## cubic intermetallic TiTaNbAl (No. 216), keeping the TiTaMoAl lattice
PET-OMAD-S (machine-learned potential) results
remark: without LO-TO splitting
top zone-centre optical mode: 334 1/cm

## tetragonal ordered Cd0.8Zn0.2S (No. 119)
DFT-HSE06 results
remark: without LO-TO splitting
top zone-centre optical mode: 305 1/cm